Relaxed structures from a DFT study of interstitial H at the Ga core of the Frank partial of vacancy type in GaAs (F-43m)

They can include metastable forms and reference structures, such as a clean host or a free molecule. Learned potentials proposed many of the starting structures, and made any amorphous part.

The defect in the dipole's cell (As308Ga308H, charge -1), relaxed in r2SCAN:
617
Lattice="21.3215 -21.2769 -1.8854 20.0624 21.2769 1.9412 0 0 16.0337" pbc="T T T"
As 23.976 -11.873 0.049
Ga 26.297 -11.037 0.028
As 26.298 -8.574 0.03
Ga 21.7 -7.756 0.05
Ga 28.553 -7.612 0.004
As 33.08 -7.452 0.039
Ga 7.864 -6.641 0.044
As 21.704 -5.31 0.05
As 28.532 -5.194 0.009
Ga 24.002 -4.537 0.028
As 7.911 -4.173 0.034
Ga 30.588 -3.883 0.036
As 35.3 -3.731 0.05
Ga 10.275 -3.618 -0.035
Ga 3.359 -2.959 0.03
As 24.054 -2.101 0.015
As 3.5 -0.475 0.042
As 37.725 -0.35 0.048
As 19.112 -18.339 0.09
Ga 21.499 -17.578 0.092
As 21.588 -15.115 0.071
Ga 23.948 -14.339 0.06
Ga 16.946 -14.105 0.076
As 17.001 -11.64 0.069
Ga 19.348 -10.951 0.063
Ga 12.429 -10.407 0.076
As 19.377 -8.5 0.061
As 12.444 -7.954 0.087
Ga 14.811 -7.392 0.058
Ga 35.283 -6.258 0.053
As 14.841 -4.962 0.059
Ga 17.185 -4.327 0.066
Ga 37.654 -2.847 0.056
As 17.224 -1.909 0.091
Ga 19.533 -1.17 0.073
Ga 12.683 -0.597 0.09
Ga 14.944 2.119 0.213
As 12.59 1.736 0.862
Ga 9.479 7.57 1.798
As 7.367 6.181 1.937
As 14.089 7.655 1.924
As 9.541 10.03 1.878
As 16.309 11.027 1.949
Ga 11.691 11.336 1.919
Ga 27.468 -14.292 2.034
As 27.481 -11.786 2.039
Ga 29.692 -10.62 2.016
As 29.769 -8.154 2.031
Ga 25.141 -7.787 2.04
Ga 31.895 -6.774 2.042
As 25.116 -5.339 2.042
Ga 27.393 -4.502 2.025
As 31.911 -4.25 2.038
As 4.503 -3.843 2.033
Ga 6.89 -3.174 2.043
Ga 34.085 -2.924 2.047
As 27.308 -2.063 2.03
H 28.762 -1.605 2.035
Ga 22.978 -1.245 2.047
As 7.161 -0.669 2.033
As 34.105 -0.309 2.04
Ga 4.814 0.311 2.025
Ga 31.906 0.938 2.031
As 22.982 1.18 2.045
Ga 25.296 1.935 2.033
As 4.973 2.813 2.007
As 32.151 3.442 2.021
Ga 7.383 3.604 2.012
Ga 34.536 4.022 2.023
As 25.302 4.345 2.024
As 18.531 4.525 2.045
Ga 27.649 4.909 2.021
Ga 20.818 5.304 2.027
As 34.649 6.511 2.012
As 27.726 7.345 2.005
As 20.843 7.743 1.995
Ga 30.102 7.859 2.008
Ga 23.157 8.477 1.998
Ga 16.331 8.584 1.966
As 30.124 10.314 1.999
As 23.187 10.92 1.983
Ga 25.528 11.598 1.989
Ga 18.613 11.866 1.965
As 25.563 14.046 1.978
As 18.641 14.323 1.955
Ga 20.981 15.103 1.967
As 21.051 17.562 1.958
As 22.684 -18.407 2.1
Ga 17.944 -17.488 2.093
As 25.125 -15.15 2.066
As 18.066 -15.011 2.08
Ga 20.428 -14.279 2.077
As 20.48 -11.816 2.067
As 13.547 -11.338 2.069
Ga 22.817 -11.053 2.056
Ga 15.899 -10.717 2.072
As 22.833 -8.597 2.053
As 15.921 -8.268 2.073
As 8.957 -7.575 2.053
Ga 18.268 -7.622 2.066
Ga 11.306 -6.969 2.061
As 18.291 -5.186 2.07
As 11.32 -4.49 2.065
Ga 20.605 -4.453 2.059
Ga 13.727 -4.116 2.064
As 20.673 -2.017 2.061
As 13.688 -1.722 2.071
Ga 16.06 -1.073 2.079
Ga 38.963 0.458 2.05
As 16.246 1.318 2.09
Ga 18.512 2.096 2.061
Ga 13.982 5.259 2.128
As 11.562 4.75 2.524
As 12.737 1.495 3.381
As 10.852 6.883 3.675
Ga 12.898 8.277 3.91
As 12.9 10.71 3.926
As 15.156 14.252 3.944
As 17.515 17.6 3.948
As 19.976 20.876 3.947
Ga 26.286 -11.036 4.045
As 26.291 -8.572 4.049
As 12.447 -7.941 4.043
Ga 28.53 -7.578 4.033
As 33.086 -7.465 4.038
As 28.52 -5.171 4.049
Ga 30.587 -3.88 4.038
As 35.3 -3.732 4.049
Ga 3.357 -2.963 4.029
Ga 19.534 -1.164 4.05
As 3.5 -0.479 4.001
Ga 1.167 0.396 3.995
Ga 35.38 0.523 4.046
Ga 15.028 2.116 4.025
As 8.555 2.609 4.043
As 35.624 3.053 4.033
Ga 3.755 3.648 3.993
As 28.738 4.099 4.048
As 21.91 4.454 4.037
Ga 31.125 4.472 4.034
Ga 24.219 5.186 4.042
Ga 17.422 5.347 4.048
As 31.211 6.93 4.014
Ga 33.575 7.479 4.018
As 24.271 7.616 4.001
As 17.435 7.781 3.99
Ga 26.611 8.266 3.987
Ga 19.73 8.586 4
As 26.642 10.7 3.986
As 19.748 11.034 3.977
Ga 29.015 11.245 3.998
Ga 15.135 11.773 3.954
Ga 22.074 11.793 3.984
As 22.121 14.249 3.974
Ga 24.473 14.963 3.984
Ga 17.473 15.131 3.957
Ga 19.881 18.4 3.957
As 19.114 -18.34 4.101
Ga 21.501 -17.582 4.105
As 21.587 -15.118 4.084
Ga 23.946 -14.343 4.074
Ga 16.952 -14.1 4.083
As 23.969 -11.876 4.063
As 17.005 -11.637 4.074
Ga 19.352 -10.948 4.072
Ga 12.436 -10.394 4.058
As 19.38 -8.498 4.069
Ga 21.703 -7.756 4.062
Ga 14.81 -7.371 4.083
Ga 7.861 -6.646 4.059
Ga 35.285 -6.26 4.058
As 21.707 -5.311 4.063
As 14.833 -4.936 4.091
Ga 24.006 -4.538 4.062
Ga 17.182 -4.324 4.074
As 7.901 -4.179 4.064
Ga 37.654 -2.846 4.062
As 24.055 -2.103 4.077
As 17.225 -1.905 4.061
Ga 12.69 -0.79 4.129
As 37.725 -0.349 4.054
Ga 8.239 0.106 4.147
As 30.566 0.508 4.078
As 26.4 1.143 4.056
As 19.553 1.266 4.09
Ga 21.853 2.021 4.051
As 15.162 4.509 4.09
Ga 10.267 -3.65 4.17
Ga 26.315 -1.233 4.155
Ga 11.032 3.099 4.246
Ga 29.728 -1.694 4.533
As 10.34 -1.235 4.81
Ga 28.615 1.813 4.831
Ga 9.561 7.334 5.792
As 9.604 9.884 5.836
As 7.352 6.146 5.902
As 13.995 7.53 5.945
Ga 11.691 11.314 5.922
Ga 27.501 -14.314 6.049
As 27.493 -11.804 6.038
Ga 29.722 -10.668 5.96
As 29.782 -8.191 6.01
Ga 31.907 -6.804 6.041
As 31.932 -4.297 6.046
As 4.47 -3.857 6.041
Ga 4.668 0.333 6.028
Ga 25.221 1.915 6.047
As 4.955 2.817 5.997
As 32.172 3.446 6.036
Ga 7.379 3.598 6.017
Ga 34.545 4.037 6.037
As 25.338 4.342 6.031
Ga 27.671 5.051 6.028
Ga 20.802 5.293 6.043
As 34.657 6.521 6.026
As 27.711 7.449 6.012
As 20.855 7.734 5.999
Ga 30.106 7.88 6.013
Ga 16.247 8.519 5.985
Ga 23.167 8.477 6.003
As 30.132 10.332 6.006
As 23.189 10.918 5.99
As 16.285 10.983 5.965
Ga 25.532 11.579 5.996
Ga 18.592 11.845 5.977
As 25.564 14.031 5.99
As 18.631 14.308 5.965
Ga 20.972 15.095 5.973
As 21.047 17.557 5.963
As 22.696 -18.406 6.113
Ga 17.945 -17.484 6.102
As 25.142 -15.151 6.076
As 18.067 -15.005 6.089
Ga 20.428 -14.273 6.085
As 20.483 -11.809 6.077
As 13.538 -11.314 6.077
Ga 22.82 -11.041 6.067
Ga 15.899 -10.728 6.078
As 22.845 -8.581 6.065
As 15.922 -8.285 6.075
Ga 25.155 -7.755 6.055
As 8.972 -7.581 6.063
Ga 18.265 -7.627 6.075
Ga 11.356 -7.094 6.075
As 25.155 -5.301 6.063
As 18.283 -5.193 6.076
As 11.405 -4.669 6.081
Ga 20.595 -4.46 6.067
Ga 27.419 -4.382 6.065
Ga 13.738 -4.011 6.098
Ga 6.836 -3.173 6.059
Ga 34.092 -2.948 6.053
As 20.614 -2.026 6.067
As 27.717 -1.945 6.107
As 13.84 -1.568 6.137
Ga 22.909 -1.251 6.062
Ga 16.185 -1.031 6.083
As 6.919 -0.649 6.08
As 34.146 -0.325 6.052
Ga 38.972 0.455 6.061
Ga 31.979 0.927 6.067
As 22.936 1.175 6.053
As 16.046 1.371 6.13
Ga 18.377 2.111 6.079
As 18.503 4.537 6.071
Ga 13.888 5.081 6.077
As 12.102 3.44 6.384
As 10.367 -1.19 7.34
Ga 28.624 1.808 7.305
As 10.709 6.879 7.849
Ga 12.825 8.217 7.937
As 12.88 10.676 7.934
Ga 26.297 -11.034 8.047
Ga 28.55 -7.601 8.029
As 28.555 -5.192 8.044
Ga 30.608 -3.846 8.041
Ga 10.275 -3.617 7.982
Ga 3.358 -2.96 8.047
Ga 8.311 0.209 7.97
Ga 1.168 0.397 8.035
As 30.572 0.507 8.046
As 26.392 1.15 8.04
As 8.592 2.822 8.037
As 35.628 3.053 8.04
Ga 3.775 3.647 8.004
As 28.738 4.115 8.016
As 21.916 4.454 8.042
Ga 31.126 4.492 8.024
Ga 24.221 5.191 8.018
As 31.211 6.946 8.019
Ga 33.573 7.499 8.024
As 24.268 7.62 8.014
As 17.445 7.78 7.985
Ga 26.609 8.267 8.033
Ga 19.738 8.583 7.994
As 26.639 10.7 8.012
As 19.749 11.03 7.982
Ga 29.01 11.243 8.01
Ga 15.112 11.766 7.959
Ga 22.074 11.789 7.991
As 22.113 14.243 7.981
As 15.15 14.252 7.953
Ga 24.462 14.952 7.987
Ga 17.468 15.133 7.965
As 17.516 17.604 7.956
Ga 19.886 18.403 7.966
As 20.001 20.88 7.957
As 19.114 -18.338 8.107
Ga 21.5 -17.577 8.109
As 21.59 -15.114 8.088
Ga 23.949 -14.337 8.077
Ga 16.953 -14.096 8.093
As 23.977 -11.872 8.067
As 17.006 -11.632 8.086
Ga 19.352 -10.946 8.081
Ga 12.43 -10.404 8.093
As 26.301 -8.572 8.052
As 19.38 -8.497 8.078
As 12.444 -7.952 8.104
Ga 21.702 -7.753 8.07
As 33.082 -7.458 8.055
Ga 14.811 -7.391 8.075
Ga 7.865 -6.641 8.06
Ga 35.28 -6.255 8.07
As 21.705 -5.31 8.07
As 14.84 -4.961 8.075
Ga 24 -4.528 8.064
Ga 17.183 -4.327 8.082
As 7.912 -4.173 8.051
As 35.297 -3.728 8.067
Ga 37.652 -2.846 8.072
As 24.03 -2.096 8.057
As 17.217 -1.908 8.105
Ga 19.524 -1.169 8.085
Ga 26.303 -1.235 8.101
Ga 12.684 -0.597 8.105
As 3.5 -0.475 8.059
As 37.724 -0.349 8.066
Ga 35.378 0.521 8.064
As 19.556 1.261 8.053
Ga 21.853 2.021 8.057
Ga 10.699 4.38 8.141
As 15.105 4.522 8.118
Ga 17.379 5.35 8.08
Ga 29.551 -1.685 8.155
Ga 14.944 2.118 8.229
As 12.589 1.737 8.877
Ga 9.479 7.569 9.813
As 14.089 7.656 9.939
As 9.54 10.028 9.894
Ga 11.691 11.332 9.932
Ga 29.694 -10.621 10.033
As 29.771 -8.159 10.048
Ga 27.429 -4.383 10.043
As 4.503 -3.844 10.05
As 27.713 -1.946 10.047
As 7.161 -0.67 10.05
Ga 4.814 0.311 10.042
Ga 31.905 1.022 10.047
As 4.973 2.813 10.024
As 32.17 3.497 10.038
Ga 7.383 3.604 10.028
Ga 34.554 4.043 10.04
As 25.299 4.362 10.041
Ga 27.647 4.923 10.037
Ga 20.817 5.305 10.044
As 7.367 6.18 9.954
As 34.659 6.527 10.029
As 27.725 7.356 10.022
As 20.843 7.744 10.012
Ga 30.101 7.867 10.025
Ga 23.157 8.479 10.015
Ga 16.332 8.584 9.982
As 30.124 10.32 10.016
As 23.188 10.921 10
As 16.308 11.027 9.966
Ga 25.528 11.599 10.006
Ga 18.612 11.866 9.982
As 25.564 14.046 9.995
As 18.641 14.322 9.972
Ga 20.98 15.102 9.984
As 21.051 17.562 9.975
As 22.684 -18.407 10.117
Ga 17.947 -17.486 10.11
As 25.125 -15.15 10.083
As 18.07 -15.007 10.097
Ga 20.432 -14.274 10.094
Ga 27.468 -14.292 10.051
As 20.486 -11.81 10.084
As 27.483 -11.786 10.056
As 13.548 -11.334 10.087
Ga 22.823 -11.041 10.073
Ga 15.901 -10.715 10.09
As 22.847 -8.582 10.07
As 15.921 -8.266 10.09
Ga 25.157 -7.752 10.057
As 8.957 -7.574 10.071
Ga 18.267 -7.622 10.083
Ga 11.305 -6.968 10.079
Ga 31.901 -6.783 10.059
As 25.16 -5.298 10.059
As 18.286 -5.186 10.087
As 11.32 -4.489 10.082
Ga 20.599 -4.456 10.076
As 31.923 -4.28 10.055
Ga 13.726 -4.115 10.081
Ga 6.89 -3.174 10.06
Ga 34.07 -2.93 10.064
As 20.644 -2.019 10.078
As 13.687 -1.721 10.088
Ga 22.933 -1.239 10.065
Ga 16.057 -1.072 10.096
As 34.084 -0.293 10.057
Ga 38.964 0.458 10.067
As 22.976 1.186 10.062
As 16.244 1.318 10.108
Ga 25.289 1.956 10.051
Ga 18.51 2.096 10.078
As 18.531 4.526 10.062
Ga 13.983 5.26 10.145
As 11.562 4.751 10.541
As 12.737 1.495 11.397
As 10.852 6.883 11.69
Ga 29.547 -1.681 11.94
Ga 12.899 8.277 11.926
As 12.898 10.71 11.942
Ga 28.527 -7.57 12.042
As 28.541 -5.17 12.049
Ga 3.356 -2.963 12.045
Ga 26.305 -1.246 12.002
As 3.5 -0.479 12.018
Ga 1.167 0.396 12.012
As 30.574 0.507 12.048
Ga 15.027 2.117 12.043
As 35.628 3.055 12.047
Ga 3.755 3.648 12.01
Ga 31.125 4.49 12.05
As 31.211 6.944 12.034
Ga 33.577 7.484 12.036
As 24.27 7.621 12.02
As 17.435 7.781 12.007
Ga 26.611 8.27 12.006
Ga 19.73 8.586 12.017
As 26.642 10.703 12.005
As 19.748 11.034 11.994
Ga 29.015 11.245 12.017
Ga 15.134 11.773 11.97
Ga 22.074 11.793 12.002
As 22.121 14.249 11.991
As 15.155 14.253 11.961
Ga 24.473 14.962 12.001
Ga 17.471 15.131 11.974
As 17.512 17.601 11.965
Ga 19.879 18.399 11.974
As 19.976 20.876 11.964
As 19.114 -18.34 12.118
Ga 21.501 -17.582 12.122
As 21.588 -15.117 12.101
Ga 23.946 -14.342 12.091
Ga 16.952 -14.101 12.098
As 23.97 -11.874 12.079
As 17.005 -11.637 12.091
Ga 26.285 -11.034 12.06
Ga 19.351 -10.948 12.088
Ga 12.435 -10.394 12.076
As 26.292 -8.57 12.061
As 19.38 -8.499 12.085
As 12.445 -7.942 12.06
Ga 21.703 -7.756 12.075
As 33.088 -7.471 12.057
Ga 14.809 -7.372 12.1
Ga 7.861 -6.646 12.077
Ga 35.283 -6.258 12.075
As 21.706 -5.312 12.076
As 14.831 -4.937 12.109
Ga 24.002 -4.53 12.059
Ga 17.179 -4.325 12.092
As 7.901 -4.179 12.081
Ga 30.604 -3.842 12.064
As 35.297 -3.729 12.066
Ga 37.651 -2.846 12.08
As 24.029 -2.099 12.071
As 17.217 -1.906 12.082
Ga 19.523 -1.163 12.072
Ga 12.691 -0.788 12.148
As 37.724 -0.349 12.069
Ga 35.378 0.523 12.05
As 26.391 1.141 12.058
As 19.55 1.267 12.108
Ga 21.849 2.023 12.067
As 8.555 2.609 12.059
As 28.739 4.108 12.058
As 15.162 4.51 12.108
As 21.908 4.456 12.055
Ga 24.216 5.193 12.06
Ga 17.423 5.347 12.065
Ga 10.267 -3.65 12.188
Ga 8.239 0.106 12.164
Ga 11.031 3.099 12.262
As 10.341 -1.234 12.829
Ga 28.623 1.805 12.786
Ga 9.562 7.332 13.81
As 7.353 6.145 13.919
As 9.605 9.881 13.853
Ga 11.692 11.311 13.942
Ga 29.723 -10.669 13.976
As 29.781 -8.191 14.019
Ga 27.418 -4.382 14.042
As 27.718 -1.945 14.001
Ga 4.668 0.333 14.044
Ga 31.978 0.925 14.03
Ga 25.221 1.914 14.049
As 4.955 2.817 14.014
As 32.171 3.445 14.042
Ga 7.379 3.597 14.034
Ga 34.544 4.037 14.048
As 25.338 4.341 14.044
Ga 27.671 5.05 14.04
As 34.657 6.52 14.042
As 27.711 7.448 14.03
As 13.994 7.531 13.963
As 20.854 7.735 14.018
Ga 30.106 7.88 14.035
Ga 16.246 8.519 14.002
Ga 23.167 8.477 14.023
As 30.131 10.332 14.026
As 23.189 10.918 14.008
As 16.284 10.983 13.982
Ga 25.532 11.579 14.015
Ga 18.591 11.845 13.994
As 25.564 14.031 14.008
As 18.63 14.308 13.982
Ga 20.972 15.095 13.991
As 21.047 17.557 13.98
As 22.696 -18.406 14.13
Ga 17.943 -17.486 14.118
As 25.142 -15.151 14.092
As 18.065 -15.007 14.106
Ga 20.426 -14.275 14.102
Ga 27.501 -14.314 14.065
As 20.482 -11.81 14.093
As 27.494 -11.804 14.052
As 13.536 -11.319 14.094
Ga 22.819 -11.041 14.083
Ga 15.897 -10.732 14.095
As 22.844 -8.582 14.079
As 15.921 -8.288 14.092
Ga 25.154 -7.755 14.064
As 8.972 -7.581 14.081
Ga 18.264 -7.629 14.09
Ga 11.355 -7.095 14.092
Ga 31.907 -6.803 14.056
As 25.154 -5.301 14.061
As 18.282 -5.195 14.092
As 11.405 -4.67 14.099
Ga 20.593 -4.461 14.08
As 31.93 -4.294 14.061
Ga 13.738 -4.012 14.116
As 4.47 -3.857 14.058
Ga 6.836 -3.173 14.076
Ga 34.091 -2.948 14.073
As 20.612 -2.027 14.084
Ga 22.906 -1.251 14.066
Ga 16.185 -1.031 14.105
As 6.918 -0.65 14.096
As 34.146 -0.325 14.063
Ga 38.972 0.455 14.075
As 22.936 1.174 14.067
As 16.046 1.371 14.148
Ga 18.377 2.111 14.097
As 18.502 4.537 14.09
Ga 13.888 5.082 14.095
Ga 20.802 5.293 14.062
As 13.84 -1.569 14.157
As 12.102 3.441 14.4
Ga 28.615 1.815 15.26
As 10.366 -1.191 15.358
Ga 29.724 -1.697 15.577
Ga 26.312 -1.226 15.947
As 10.709 6.879 15.868
Ga 8.309 0.209 15.986
As 30.564 0.508 16.018
As 26.4 1.149 16.041
Ga 3.775 3.648 16.021
As 28.737 4.105 16.026
Ga 31.125 4.473 16.039
Ga 24.224 5.184 16.035
As 31.21 6.932 16.038
Ga 33.571 7.492 16.041
As 24.269 7.615 16.033
As 17.444 7.781 16.002
Ga 12.825 8.217 15.957
Ga 19.737 8.583 16.011
As 12.88 10.676 15.956
As 26.639 10.697 16.03
As 19.749 11.03 15.999
Ga 29.01 11.242 16.029
Ga 15.112 11.766 15.976
Ga 22.073 11.789 16.008
As 22.112 14.243 15.998
As 15.15 14.252 15.969
Ga 24.461 14.953 16.005
Ga 17.468 15.133 15.982
As 17.515 17.604 15.973
Ga 19.886 18.404 15.983
As 20.001 20.88 15.973
Ga 1.168 0.398 16.051
Ga 35.381 0.522 16.069
As 19.559 1.26 16.071
Ga 21.856 2.019 16.072
As 8.591 2.82 16.055
As 35.624 3.051 16.054
As 15.104 4.522 16.135
As 21.918 4.451 16.06
Ga 17.378 5.35 16.098
Ga 26.609 8.263 16.052
Ga 10.699 4.378 16.159
